According to r2SCAN on HSE06 geometries, Tc replacing Ti in tetragonal TiSrO<sub>3</sub> (I4/mcm, tetragonal) (charge +2, spin 1/2, about C1 symmetry, nucleus: Sr with 12 O at 2.65 to 2.87 Å, 3.42 Å from the atom with the most spin) (remark: some of the distortion may be the host's own) has a quadrupole coupling eQVzz/h of ⁸⁷Sr of 11.8 MHz and a net spin on the atom (in its Voronoi cell) of 0.001 electrons.